DFT results

Q: What does SG4 give for SrSn₃Ti₄O₁₂ (space group Amm2) (remark: doubtful)?
A: The m_e* is 1.23 m_0.

Q: What does r2SCAN give for Sn2MgO3 (space group Pmn21) (+2% biaxial strain in the (001) plane)?
A: The m_e* is 0.48 m_0.

Task: estimate the rev-vdW-DF2 result for InSeF (space group C2/m).
Answer: m_e* 0.22 m_0

Q: What does r2SCAN give for Li₂SiF₆ (space group P321)?
A: The m_e* is 0.66 m_0.

Q: What does r2SCAN give for La4SeS3O4 (space group Cm) (at 4 GPa)?
A: The m_e* is 0.55 m_0.

Q: What does BEEF-vdW give for WMo₃S₇Te (space group P3m1)?
A: The m_e* is 0.45 m_0.

Task: estimate the SCAN result for Ag₂MgSiO₄ (space group I4̄) (at 2 GPa).
Answer: m_e* 0.39 m_0

Task: estimate the r2SCAN result for alpha-Zn₃P₂.
Answer: m_e* 0.18 m_0

Task: estimate the rev-vdW-DF2 result for SiBr₄ (space group I4̄3m).
Answer: m_e* 1.25 m_0

Q: What does HSEsol give for CaK₂I₄ (space group C2/m) (on the lattice of CaTl2I4) (remark: doubtful)?
A: The m_e* is 0.63 m_0.

Q: What does r2SCAN give for corundum-type In₂S₃ (+5.4% shear strain between [11-20] and [1-100])?
A: The m_e* is 0.11 m_0.

Task: estimate the r2SCAN result for NaBiTi₂O₆ (space group R3) (-2.4% biaxial strain in the (0001) plane).
Answer: m_e* 1.43 m_0